(100) BaIr2As2 surface in I4/mmm, no. 139, t_film = 8.1 Å
functional: DFT (r2SCAN)
surface energy: 0.8 J/m2

(100) Mg5LaY2 surface in I4/mmm, no. 139, t_film = 13.2 Å
functional: hybrid DFT (HSE06)
remark: doubtful: it includes the strain energy of another functional's geometry
surface energy: 1.0 J/m2

(100) Sc2NiIn2Sn4 surface in Cmmm, no. 65, t_film = 8.5 Å
functional: DFT (LDA)
remark: doubtful: it includes the strain energy of another functional's geometry
surface energy: 1.2 J/m2

La2AuGe in P4/mmm, (110) surface, 7.7 Å film
functional: BEEF-vdW
remark: doubtful: it includes the strain energy of another functional's geometry
surface energy: 0.7 J/m2

(010) Sc3Ga2N5 surface in Immm, no. 71, t_film = 4.4 Å
functional: DFT (r2SCAN)
surface energy: 1.0 J/m2

(110) NbCoCuIn surface in F-43m, no. 216, t_film = 6.5 Å
functional: SCAN+rVV10
remark: doubtful: it includes the strain energy of another functional's geometry
surface energy: 2.0 J/m2

(110) Ag4TeSe5 surface in I4/m, no. 87, t_film = 12.3 Å
functional: PET-OMat-S (machine-learned potential)
surface energy: 0.3 J/m2

Zr3RuO in Cmcm, (110) surface, 12.6 Å film
functional: DFT (r2SCAN)
surface energy: 2.0 J/m2

V5Mo in C2/m, (010) surface, 8.5 Å film
functional: HISS
remark: doubtful: it includes the strain energy of another functional's geometry
surface energy: 2.8 J/m2

(001) ScNbGe surface in P4/nmm, no. 129, t_film = 14.8 Å
functional: DFT (LDA)
remark: doubtful: it includes the strain energy of another functional's geometry
surface energy: 1.2 J/m2

Cs2RuCl6 in Fm-3m, (110) surface, 3.6 Å film
functional: SevenNet-l3i5 (machine-learned potential)
surface energy: 0.1 J/m2

(100) MgLaIrGe2 surface in I-4m2, no. 119, t_film = 6.2 Å
functional: DFT (r2SCAN)
surface energy: 1.4 J/m2

(11-20) PtAuAg2 surface in R-3m, no. 166, t_film = 5.6 Å
functional: optB88-vdW
remark: doubtful: it includes the strain energy of another functional's geometry
surface energy: 1.6 J/m2

(010) Pd3Ag2Sn surface in Cmmm, no. 65, t_film = 18.4 Å
functional: DFT (r2SCAN)
surface energy: 1.2 J/m2

(110) In6HgTe4 surface in P-1, no. 2, t_film = 4.0 Å
functional: MACE-MPA-0 (machine-learned potential)
surface energy: 0.1 J/m2

(101) RhCu4Zn5 surface in P4/mmm, no. 123, t_film = 8.7 Å
functional: hybrid DFT (HSE06)
remark: doubtful: it includes the strain energy of another functional's geometry
surface energy: 1.6 J/m2